DFT results

Formula & Symmetry & Case & Theory & Remark & Principal ¹⁷⁷Hf hyperfine value (smallest in size) [MHz] & Principal ¹⁷⁷Hf hyperfine value (middle in size) [MHz] & Principal ¹⁷⁷Hf hyperfine value (largest in size) [MHz] \\
\hline
hafnium(IV) oxide & Pca2$_{1}$ & pair made of titanium incorporated on the hafnium sublattice and scandium incorporated on the hafnium sublattice (TiHf–ScHf), charge 0, spin 1/2, about C1 symmetry, nucleus: Hf with 7 O at 2.02 to 2.30 Å, 2.3 Å from the atom with the most spin & HSE06 & hardly checked against measurements for such a metal; a lower, rearranged state exists; the electron may be partly the host's own; the isotropic part lacks core polarization & -12.3 & -13.1 & -14.4 \\